Calculations on CrBe4Al (P3m1) with PBEsol yield a formation enthalpy of -0.10 eV per atom.
Calculations on Li5ON (P63/mmc) with PBE yield a formation enthalpy of -0.96 eV per atom.
With r2SCAN, we obtain for CsCl-type MnRh a formation enthalpy of -0.42 eV per atom.
Calculations on BaAlGeH (Cc) with HSE06 yield a formation enthalpy of -0.53 eV per atom.